When calcium actinium aluminum oxide (CaAcAl3O7) [P21] is calculated with HSE06, the theoretical minimum vertical gap between the valence and conduction bands is 5.80 eV, the theoretical band-gap energy (incl. SOC) is 5.67 eV and the theoretical smallest same-k valence-to-conduction gap with SOC is 5.70 eV.

When EuSn(AsO4)2 [C2/m] is calculated with HSE06, the theoretical minimum vertical gap between the valence and conduction bands is 0.58 eV.

When lead titanium oxide (PbTiO3) [Cc] is calculated with HSE06, the theoretical minimum vertical gap between the valence and conduction bands is 3.67 eV, the theoretical band-gap energy (incl. SOC) is 3.47 eV and the theoretical smallest same-k valence-to-conduction gap with SOC is 3.52 eV.

When calcium silver osmium oxide (Ca2AgOsO6) [R3] is calculated with HSE06, the theoretical minimum vertical gap between the valence and conduction bands is 0.85 eV.

We ran r2SCAN+U on cesium manganese oxide (Cs2MnO4) [Pnma] and found that its theoretical minimum vertical gap between the valence and conduction bands is 0.43 eV.

We ran HSE06 on C10H15CaNO9P2 [P-1] and found that its theoretical minimum vertical gap between the valence and conduction bands is 4.63 eV and its theoretical band-gap energy (incl. SOC) is 4.61 eV.

We ran r2SCAN on Tl3Ag(SeO4)2 [P-3m1] and found that its theoretical minimum vertical gap between the valence and conduction bands is 3.24 eV and its theoretical band-gap energy (incl. SOC) is 3.14 eV.

When Ba6Bi2SbN [P21/c] is calculated with r2SCAN+rVV10, the theoretical minimum vertical gap between the valence and conduction bands is 0.84 eV and the theoretical band-gap energy (incl. SOC) is 0.71 eV.

When Na-ordered P2-NaCo2O4 is calculated with HSE06, the theoretical minimum vertical gap between the valence and conduction bands is 2.34 eV.

We ran HSE06 on La3BeVS7 [P63] and found that its theoretical minimum vertical gap between the valence and conduction bands is 1.21 eV.

We ran r2SCAN on CsV3O8 [P21/m] and found that its theoretical minimum vertical gap between the valence and conduction bands is 2.46 eV.

When calcium lead iodide (Ca2PbI6) [R-3m] is calculated with HSE06, the theoretical minimum vertical gap between the valence and conduction bands is 3.33 eV, the theoretical band-gap energy (incl. SOC) is 2.38 eV and the theoretical smallest same-k valence-to-conduction gap with SOC is 2.38 eV.

When sodium uranium zirconium sulfide (Na2U2ZrS6) [C2/m] is calculated with HSE06, the theoretical minimum vertical gap between the valence and conduction bands is 0.33 eV.

When Zn2Fe2OTe3 [P-4m2] is calculated with HSE06, the theoretical minimum vertical gap between the valence and conduction bands is 1.61 eV.

We ran r2SCAN+rVV10 on potassium magnesium indium iodide (KMgInI4) [P21/m] and found that its theoretical minimum vertical gap between the valence and conduction bands is 3.52 eV and its theoretical band-gap energy (incl. SOC) is 3.27 eV.

We ran HSE06 on CsEr3Se5 [Pnma] (remark: 4f levels left out) and found that its theoretical minimum vertical gap between the valence and conduction bands is 2.24 eV.

When Na2MgSiSe4 [I-4] is calculated with HSE06, the theoretical minimum vertical gap between the valence and conduction bands is 3.54 eV and the theoretical band-gap energy (incl. SOC) is 3.49 eV.

We ran HSE06 on potassium cobalt tin oxide (K2CoSnO4) [I-4] and found that its theoretical minimum vertical gap between the valence and conduction bands is 2.78 eV and its theoretical band-gap energy (incl. SOC) is 2.43 eV.

We ran HSE06 on K3ReH6 [Fm-3m] and found that its theoretical minimum vertical gap between the valence and conduction bands is 1.52 eV.

When strontium silver iridium oxide (Sr2Ag2IrO6) [C2/m] is calculated with HSE06, the theoretical minimum vertical gap between the valence and conduction bands is 1.39 eV.

We ran HSE06 on gold americium bromide (AuAmBr6) [C2/m] and found that its theoretical minimum vertical gap between the valence and conduction bands is 1.26 eV.

We ran HSE06 on barium magnesium ruthenium oxide (Ba3MgRu2O9) [P-3m1] and found that its theoretical minimum vertical gap between the valence and conduction bands is 2.57 eV.

We ran HSE06 on RuIBr2 [Amm2] and found that its theoretical minimum vertical gap between the valence and conduction bands is 0.65 eV, its theoretical band-gap energy (incl. SOC) is 0.77 eV and its theoretical smallest same-k valence-to-conduction gap with SOC is 0.80 eV.

When thallium nickel cobalt oxide (TlNiCo3O8) [C2/m] is calculated with r2SCAN+U, the theoretical minimum vertical gap between the valence and conduction bands is 0.39 eV and the theoretical band-gap energy (incl. SOC) is 0.19 eV.